Calculated properties

NaBiTi2O6 (R3) / a switching path (energies and Berry phases in r²SCAN) / ideal polarisation reversal field 7.2 MV/cm